Computed values

Calculations on a neutral O vacancy in Pd6BiO8 (Fm-3m) (30-atom cell, from the pure elements) with PBEsol yield a formation energy of 2.89 eV.
Calculations on Va_S^{0} (site 2 of 3) in ordered PbCdS1.5Te0.5 (P1) (32-atom host supercell, chemical potentials taken from the elemental phases) with r²SCAN yield a formation energy of 2.36 eV.
Calculations on H_i^{0} in ordered Ga0.75Al0.25Se0.625S0.375 (P3m1) (48-atom host supercell, chemical potentials taken from the elemental phases) with PET-OMAD-S+D3(BJ) (machine-learned potential) (remark: doubtful) yield a formation energy of 0.85 eV.
Calculations on Ti_Hf^{0} (site 1 of 4) in ordered Hf0.875Ti0.125C (C2/m) (32-atom host supercell, chemical potentials taken from the elemental phases) with PBEsol yield a formation energy of 0.47 eV.
With r²SCAN, we obtain for Va_Zr^{0} (3-fold site) in zirconium gallium carbide Zr4GaC3 (P63/mmc) (48-atom host supercell, chemical potentials taken from the elemental phases) a formation energy of 5.55 eV.
Calculations on a neutral Nb vacancy in Nb4Pd5 (I4/mmm) (27-atom cell, Nb-rich) with PBEsol yield a formation energy of 2.26 eV.
With r2SCAN-L, we obtain for H_i^{0} in Hf4C3S (R-3m) (32-atom host supercell, chemical potentials taken from the elemental phases) (remark: doubtful: it includes the strain energy of another functional's geometry) a formation energy of 1.13 eV.
With r²SCAN, we obtain for Ba_Zr^{0} (site 2 of 3) in barium zirconium oxide Ba2Zr6O13 (C2/m) (42-atom host supercell, chemical potentials taken from the elemental phases) a formation energy of -0.36 eV.
Calculations on a neutral Al-on-Co antisite (next to 8 Co and 4 Nb) in TiNbCo5Al (P4/mmm) (32-atom cell, from the pure elements) with MACE-MPA-0 (machine-learned potential) yield a formation energy of -1.04 eV.
With PET-OMat-S (machine-learned potential), we obtain for Va_Ni^{0} (next to 2 Ni, 4 V and 6 Zr) in Zr-V-Ni compound ZrVNi (Amm2) (36-atom host supercell, chemical potentials taken from the elemental phases) a formation energy of 2.81 eV.
Calculations on Va_Sn^{0} (site 2 of 4) in Sn4GeSi9 (Cm) (42-atom host supercell, chemical potentials taken from the elemental phases) with WC (remark: doubtful: it includes the strain energy of another functional's geometry) yield a formation energy of -0.44 eV.
With PBEsol, we obtain for Va_Br^{0} in cesium scandium cobalt bromide Cs2ScCoBr6 (P-3m1) (30-atom host supercell, chemical potentials taken from the elemental phases) a formation energy of 3.18 eV.